At the DFT (LDA) level, InAlPSb in R3m (+3% biaxial strain in the (0001) plane) shows a density of states within about 0.2 eV of the Fermi level of 0.050 states/eV per atom, an energy relative to the unstrained cell of 16.30 meV/atom and a mean in-plane stress, positive in tension of 3.199 GPa.

According to HSE06@PBE, a sheet of Zr4S5Se3 has a theoretical band gap of 1.57 eV.